## hydroxylated α-cristobalite SiO₂(101) with 4.9 single silanols per nm², reaction O-AlMe(OiPr)* + O → O-Al(OiPr)(CH2)* + OH (hydrogen abstraction by a radical; following O-H* + AlMe2(OiPr) → O-AlMe(OiPr)* + CH4; the grafted Al is bonded to one O and one OH of the surface), 1.63 nm² cell
HSE06-D3(BJ)//r²SCAN+rVV10 results
remark: not checked against measurements; a lower path may exist
activation energy from the adsorbed state: 0.12 eV
apparent barrier referenced to separated reactants: 0.08 eV
reverse activation energy from the adsorbed products: 0.33 eV
overall kinetic barrier for reaction and desorption (largest cumulative climb between any state and a later one): 0.18 eV